A surface O atom (bonded to Ir, and to Ti of the adsorbate; 0.7 Å above the adsorbate-free surface's top heavy atom) beside intact adsorbed TiF4 on (2×2)-O_fcc/Ir(111) at θ_O = 0.25 (coverage 0.98 per nm²) was studied in r2SCAN+rVV10 (remark: partly dissociated, with a bond stretched by over 18%; a bond of the surface opens), where its O–Ir bond length equals 1.97 Å and its distance from surface O to the bonded Ti atom of the adsorbate equals 1.77 Å.